compound & space group & case & theory & on-site spring constant k$_{min}$ of rhodium in the most compliant direction [eV/Å²] & middle eigenvalue of the on-site force-constant matrix of Rh [eV/Å²] & largest eigenvalue of the on-site force-constant matrix of Rh [eV/Å²] \\
\hline
4H-SiC & P6$_{3}$mc & Rh dopant on a Si site, 4H host, defect with net charge +1 on the hexagonal silicon lattice site & DFT-r2SCAN & 20.0 & 20.0 & 20.1 \\